Calculated properties

GGA-PBEsol run on LuNaO8W2 (C2/c) finished: calculated band gap Eg = 3.44 eV